Calculated properties

DFT-r2SCAN run on BiGeAsO6 (space group P312) finished: ⟨ħω_LO⟩ = 59 meV, optical dielectric constant entering the Fröhlich polaron model = 4.67, ε_static (polaron model input) = 25.7